DFT results

formula & symmetry & functional & remark & electron effective mass [m0] \\
\hline
BaAg2SiS4 & I-42m & AM05 & - & 0.23 \\
trigonal GeSc$_{4}$STe$_{6}$ & P$\bar{3}$m1, #164 & r2SCAN+rVV10 & doubtful: the gap is so narrow that the bands may be inverted & 0.80 \\